First-principles data

## gas-phase reaction Rh(hfac)(CO)2 + HI → RhI(CO)2 + Hhfac, Hhfac: hexafluoroacetylacetone (enol), hfac: hexafluoroacetylacetonate
r²SCAN-D4//ωB97X-D3(BJ) results
remark: the same calculation in ωB97M-V missed its lab check on activation energies
activation enthalpy at 298 K (from separated reactants, singlet path): 63.0 kJ/mol

## gas-phase reaction PtCl2(CO)2 + CH3CH2OH → Pt(CH3CH2O)Cl(CO)2 + HCl
PBE0-D3(BJ)//ωB97X-D3(BJ) results
remark: the same calculation in ωB97M-V missed its lab check on activation energies
activation enthalpy at 298 K (from separated reactants, singlet path): 93.4 kJ/mol

## insertion channel of the gas-phase SiHCl + WF6 reaction leading to W(SiHClF)F5
PW6B95-D3(BJ)//ωB97X-D3(BJ) results
remark: the same calculation in ωB97M-V missed its lab check on activation energies
activation enthalpy at 298 K (from separated reactants, singlet path): 17.2 kJ/mol

## the gas-phase abstraction Pt(CH3)2(CO)2 + OH → Pt(CH2)(CH3)(CO)2 + H2O
r²SCAN-D4//ωB97X-D3(BJ) results
remark: the same calculation in ωB97M-V missed its lab check on activation energies
activation enthalpy at 298 K (from separated reactants, doublet path): -25.3 kJ/mol

## gas-phase reaction TaF4I + HI → TaF3I2 + HF
PW6B95-D3(BJ)//ωB97X-D3(BJ) results
remark: the same calculation in ωB97M-V missed its lab check on activation energies; the saddle lies below the separated products
activation enthalpy at 298 K (from separated reactants, singlet path): 33.6 kJ/mol

## gas-phase reaction Ti(CH3O)Br3 + CH3OH → Ti(CH3O)2Br2 + HBr
PW6B95-D3(BJ)//ωB97X-D3(BJ) results
remark: the same calculation in ωB97M-V missed its lab check on activation energies
activation enthalpy at 298 K (from separated reactants, singlet path): 18.7 kJ/mol

## the gas-phase oxidative addition CoH(PF3)3 + CH4 → CoH2(CH3)(PF3)3
PBE0-D3(BJ)//ωB97X-D3(BJ) results
remark: the same calculation in ωB97M-V missed its lab check on activation energies
activation enthalpy at 298 K (from separated reactants, singlet path): 35.5 kJ/mol

## gas-phase reaction Rh(hfac)(CO)2 + HCl → RhCl(CO)2 + Hhfac, Hhfac: hexafluoroacetylacetone (enol), hfac: hexafluoroacetylacetonate
PW6B95-D3(BJ)//ωB97X-D3(BJ) results
remark: the same calculation in ωB97M-V missed its lab check on activation energies; the saddle lies below the separated products
activation enthalpy at 298 K (from separated reactants, singlet path): 55.8 kJ/mol